Computed values

Within DD-RSH-CAM, In3AlP3As in Amm2 (+1.2% biaxial strain in the (010) plane) is found to have a calculated minimum direct band gap of 1.498 eV.